Computed values

crystal; case; method; Bader charge of the reacting W atom at the transition state [e]; Bader charge of the reacting N atom at the transition state [e]; Bader charge of the reacting Hf atom at the transition state [e]; Bader charge of the reacting C atom at the transition state [e]
clean W(110) surface; "reaction [C6H6N]* + Hf(MeCp)2Me2 → Me* + [C6H6N]Hf(MeCp)2Me* (Hf(MeCp)2Me2 = dimethylbis(methylcyclopentadienyl)hafnium) at a full inhibitor layer of aniline (bound by aniline → C6H6N* + ½ H2; 2.7 per nm²), supercell area of 1.48 nm²"; r2SCAN+rVV10; 0.12; -1.22; 2.12; -0.42